Within r2SCAN on HSE06 geometries, the (F_O + F_O) complex in MgO (charge +1, spin 1/2, about D2h symmetry, nucleus: Mg with 5 O at 2.04 to 2.10 Å and 1 F at 2.19 Å, 3.09 Å from the atom with the most spin, mean of 4 alike) (remark: this charge is never the stable one) is found to have a ²⁵Mg quadrupolar coupling constant CQ of 5.34 MHz and an atomic spin population (Voronoi partitioning) of 0.018 electrons.